{"compound": "the aqueous cleavage of the Hf-O bond of Hf(OH)3-OZr(OH)3 (a cluster model of doped or mixed HfO2) by H3PO4", "system": "3 further explicit waters, etchant at 1 mol/L, an alternative to the lowest path found, a path on which the metal first binds the new group", "method": "ωB97M-V/C-PCM//B3LYP-D4", "remark": "this method missed its lab check; a structure keeps a stray imaginary mode; the metal has fewer neighbors than in many solids, so may react far more easily than its film; the metal may hold too few waters; ωB97M-V's barriers on metals are below measured ones; forms with a further bridge, which can be much lower, were left out", "overall free-energy barrier ΔG‡ (25 °C, largest climb from the reactants or any earlier minimum) [kJ mol⁻¹]": 75.7}
{"compound": "Al substituting for Ni at the coincidence interface of Pnma NiSi(010) with Ta-terminated WC-type TaN(0001)", "system": "one solute atom per 1.42 nm², matched at 5:19 surface cells, rotated by 7.4°, TaN strained by 3.5% and -3%", "method": "r²SCAN", "remark": "not checked against measurements; an idealized interface, with no sites tried inside the TaN", "minimum segregation energy over all sites, relative to a substitutional site in bulk NiSi (negative if bound) [eV]": -1.85}